Simulation summary

Task: estimate the r2SCAN+U result for a neutral O-site vacancy (V_O) in LiCrSiO4 (P4_122, No. 91).
Answer: change of the net moment by a vacancy 0.00 μB

Task: estimate the HSE result for Cs2CuAlCl6 (P-1, No. 2).
Answer: calculated band gap 4.8 eV